Computed values

ilmenite-type ZnSnO3 (11-20) [R-3], 10.6 Å thick layer
functional: HSE06
conduction band minimum below the vacuum level: 4.98 eV

L10 TaIr (110), 4.0 Å thick layer
functional: r²SCAN+SOC
average DOS within approximately ±0.2 eV of the Fermi level: 1.077 states/eV per atom

Y2Ru4BCP2 [C2/m]
functional: HSE06
average DOS within approximately ±0.4 eV of the Fermi level: 0.340 states/eV per atom

Zr5In3 (110) [Fmmm], 12.7 Å thick layer
functional: r2SCAN
average DOS within approximately ±0.2 eV of the Fermi level: 1.102 states/eV per atom

CaTiIr2Ge [I-4m2], neutral titanium on the calcium site (TiCa), 25-atom simulation cell
functional: PBEsol
average DOS within approximately ±0.4 eV of the Fermi level: 0.659 states/eV per atom

ZrWCoSi2 [I-4m2]
functional: PBEsol
cell parameter a: 3.731 Å
lattice parameter c: 10.72 Å
mass density: 8.683 g/cc
mean nearest-neighbor separation: 2.461 Å
separation of the closest pair of atoms: 2.301 Å

Ba3Nb2TiO9 [P-3m1], neutral Ti-on-Nb antisite, 30-atom cell, from the pure elements
functional: SevenNet-0 (machine-learned potential)
formation energy: -1.64 eV

ordered Sn0.4Si0.2Ge0.4 (010) [C2/m], 5.7 Å thick layer
functional: WC
work function φ: 4.23 eV